DFT results

Task: estimate the r²SCAN+rVV10 result for tetragonal MgO4Sn2Zn (space group No. 99).
Answer: volume 14.4 Å³ per atom